Simulation summary

Q: What does RPBE//rev-vdW-DF2 give for AlCl3* → AlCl2* + Cl* on Al/Co-terminated CoAl(110) with 6.6 preadsorbed CO per nm² (in-plane cell area 0.91 nm²) (remark: the saddle has no imaginary mode on a rigid slab; the layer rearranges into a higher form than its reference, and a lower one may exist)?
A: The saddle-point energy with respect to the gaseous reactant is 1.58 eV and the ΔETS relative to the clean surface (gas-phase reference for both) is 2.06 eV.

Task: estimate the RPBE//rev-vdW-DF2 result for the reaction AlH3(N(CH3)3)* → AlH3* + N(CH3)3* on Al/Rh-terminated RhAl(110) precovered with 15.8 Rh per nm² (in-plane cell area 1.01 nm²) (remark: only an estimate, as no saddle converged).
Answer: saddle-point energy with respect to the gaseous reactant -0.57 eV

Q: What does r2SCAN+rVV10//rev-vdW-DF2 give for the formation of Ir(CH2CHCH2)(CO)2* and CO* from Ir(CH2CHCH2)(CO)3* on the (211) facet of Ir already carrying 7.7 CO* per nm² (in-plane cell area 1.82 nm²) (remark: the same calculation in rev-vdW-DF2 missed its lab check on clean surfaces' barriers)?
A: The saddle-point energy with respect to the gaseous reactant is -3.38 eV.

Q: What does optB88-vdW//rev-vdW-DF2 give for the reaction CH3CH(CH3)OH* → CH3CH(CH3)O* + H* on Ru(0001) precovered with 1.3 DMBD per nm² (1.59 nm² cell, dmbd: 2,3-dimethylbutadiene) (remark: the same calculation in rev-vdW-DF2 missed its lab check on clean surfaces' barriers; any barrier to entering the layer is left out)?
A: The saddle-point energy with respect to the gaseous reactant is -0.37 eV.